Simulation summary

Crystal  Symmetry  Theory  Result
monoclinic tellurium diiodide  C2/m, No. 12  r2SCAN+rVV10  volume 39.2 Å³ per atom
monoclinic Ca2Pt2Ga  C2/c, No. 15  r2SCAN, from the optical spectrum  plasma energy of the free electrons 2.57 eV
ScBe4P4  P-3m1  r²SCAN  resistivity at 300 K of a square wire 8 nm wide in r2SCAN 57.6 μΩ cm
trigonal PmTiSbO6  P312, No. 149  r²SCAN  formation energy -2.83 eV per atom
alpha-SnSe  Pnma  vdW-DF3-opt2  net magnetic moment 0.00 μB per atom
monoclinic zirconium(IV) chloride  P21/c, No. 14  r²SCAN  electronic permittivity 3.60
rhombohedral K3Cu3P2  R-3m, No. 166  r2SCAN+rVV10  density 3.40 g/cm³; energy above competing phases -40 meV/atom; cohesive energy 3.18 eV/atom
cubic U3Fe3Sb4  I-43d, No. 220  r²SCAN  largest atomic moment 2.53 μB; magnetisation 0.00 T; size of the spin polarisation at Fermi level 100 %